Task: estimate the r2SCAN+rVV10 result for the reaction N-H* + In(NMe2)3 → N-In(NMe2)2* + HNMe2 (first ligand exchange) on NH2/NH-terminated β-Si3N4(0001) (6.0 and 6.0 nm⁻², respectively) (1.50 nm² cell).
Answer: saddle-point distance R(H···N) of the bond formed in the reaction 1.35 Å, saddle-point distance R(In···N) of the bond formed in the reaction 2.23 Å, saddle-point distance R(N···H) of the bond broken in the reaction 1.29 Å, saddle-point distance R(In···N) of the bond broken in the reaction 2.23 Å and imaginary wavenumber of the transition state (lower limit) 1257 cm⁻¹

Task: estimate the r2SCAN+rVV10 result for the reaction In-O-H* + Sn(NMe2)4 → In-O-Sn(NMe2)3* + HNMe2 (next cycle's ligand exchange; following O-H* + InMe3 → O-InMe2* + CH4 and then O-InMe2* + H2O → O-InMe(OH)* + CH4 and then O-InMe(OH)* + H2O → O-In(OH)2* + CH4; the grafted In is bonded to one O and one OH of the surface) on α-cristobalite SiO2(101) with 4.9 single silanols per nm² (1.63 nm² cell) (remark: the starting surface has a lower form).
Answer: saddle-point distance R(H···N) of the bond formed in the reaction 1.34 Å, saddle-point distance R(Sn···O) of the bond formed in the reaction 2.25 Å, saddle-point distance R(O···H) of the bond broken in the reaction 1.19 Å, saddle-point distance R(Sn···N) of the bond broken in the reaction 2.15 Å and imaginary wavenumber of the transition state (lower limit) 985 cm⁻¹